When the nearest metal to an H on metal at interstitial H (charge -1) in amorphous In-Ga-Zn-O (In:Ga:Zn = 4:1:1) is calculated with HSE06 on r2SCAN geometries (remark: such values missed their lab check; a learned potential made the glass; some sites include a lasting rearrangement of the glass; most sites probably have a lower form), the magnitude of the ⁶⁷Zn quadrupole coupling constant C_Q, averaged over 5 sites where the metal is Zn is 22.7 MHz, the minimum absolute nuclear quadrupole coupling constant C_Q of zinc-67 among 5 sites where that atom is zinc is 18.1 MHz, the ⁶⁷Zn NMR quadrupolar coupling magnitude abs(C_Q), highest of 5 Zn sites is 32.2 MHz and the 1σ scatter of absolute ⁶⁷Zn C_Q values over 5 sites occupied by Zn is 5.8 MHz. We ran HSE06 on r2SCAN geometries on a metal with a share of the trapped electrons at an O vacancy holding one H (charge -1; with two electrons trapped on metals) in a-InGaZnO4 (remark: such values missed their lab check; a learned potential made the glass; some sites may ionize in a larger cell; some sites include a lasting rearrangement of the glass; most sites are probably less stable than at charge +1) and found that its size of the quadrupole coupling C_Q of ⁶⁷Zn (mean over the 3 sites where it's bonded to 4 O) is 12.0 MHz. When the nearest metal to an H on metal at interstitial H (charge -1) in amorphous In-Ga-Zn-O (In:Ga:Zn = 4:2:3) is calculated with LAK on r2SCAN geometries (remark: such values missed their lab check; a learned potential made the glass; some sites include a lasting rearrangement of the glass; most sites probably have a lower form), the magnitude of the ⁶⁷Zn quadrupole coupling constant C_Q, averaged over 7 sites where the metal is Zn is 21.6 MHz, the minimum absolute nuclear quadrupole coupling constant C_Q of zinc-67 among 7 sites where that atom is zinc is 9.5 MHz, the ⁶⁷Zn NMR quadrupolar coupling magnitude abs(C_Q), highest of 7 Zn sites is 34.0 MHz, the 1σ scatter of absolute ⁶⁷Zn C_Q values over 7 sites occupied by Zn is 7.4 MHz, the size of the quadrupole coupling C_Q of ⁶⁷Zn (mean over the 4 sites where it's bonded to 3 O and 1 H) is 25.2 MHz and the size of the quadrupole coupling C_Q of ⁶⁷Zn (mean over the 3 sites where it's bonded to 4 O and 1 H) is 16.9 MHz. When the metal atom (of those within 4 Å) whose 1s level changes most at an O vacancy (charge +2) in amorphous gallium zinc oxide with an atomic Ga:Zn ratio of 1:2 is calculated with LAK on r2SCAN geometries (remark: such values missed their lab check; a learned potential made the glass; some sites include a lasting rearrangement of the glass), the magnitude of the ⁶⁷Zn quadrupole coupling constant C_Q, averaged over 6 sites where the metal is Zn is 37.4 MHz, the minimum absolute nuclear quadrupole coupling constant C_Q of zinc-67 among 6 sites where that atom is zinc is 18.9 MHz, the ⁶⁷Zn NMR quadrupolar coupling magnitude abs(C_Q), highest of 6 Zn sites is 55.2 MHz and the 1σ scatter of absolute ⁶⁷Zn C_Q values over 6 sites occupied by Zn is 15.7 MHz. We ran r2SCAN meta-GGA on the nearest metal to an H on metal at interstitial H (charge -1) in amorphous In-Ga-Zn-O (In:Ga:Zn = 1:3:2) (remark: such values missed their lab check; a learned potential made the glass; some sites aren't minima in HSE06; some sites include a lasting rearrangement of the glass; most sites probably have a lower form) and found that its magnitude of the ⁶⁷Zn quadrupole coupling constant C_Q, averaged over 10 sites where the metal is Zn is 22.6 MHz, its minimum absolute nuclear quadrupole coupling constant C_Q of zinc-67 among 10 sites where that atom is zinc is 6.1 MHz, its ⁶⁷Zn NMR quadrupolar coupling magnitude abs(C_Q), highest of 10 Zn sites is 34.7 MHz and its 1σ scatter of absolute ⁶⁷Zn C_Q values over 10 sites occupied by Zn is 8.2 MHz. When the metal atom (of those within 4 Å) whose 1s level changes most at an O vacancy (charge +2) in amorphous gallium zinc oxide with an atomic Ga:Zn ratio of 1:1 is calculated with LAK on r2SCAN geometries (remark: such values missed their lab check; a learned potential made the glass; some sites include a lasting rearrangement of the glass), the magnitude of the ⁶⁷Zn quadrupole coupling constant C_Q, averaged over 6 sites where the metal is Zn is 39.3 MHz, the minimum absolute nuclear quadrupole coupling constant C_Q of zinc-67 among 6 sites where that atom is zinc is 15.8 MHz, the ⁶⁷Zn NMR quadrupolar coupling magnitude abs(C_Q), highest of 6 Zn sites is 56.4 MHz, the 1σ scatter of absolute ⁶⁷Zn C_Q values over 6 sites occupied by Zn is 17.1 MHz, the size of the quadrupole coupling C_Q of ⁶⁷Zn (mean over the 3 sites where it's bonded to 3 O) is 54.1 MHz and the size of the quadrupole coupling C_Q of ⁶⁷Zn (mean over the 3 sites where it's bonded to 4 O) is 24.5 MHz.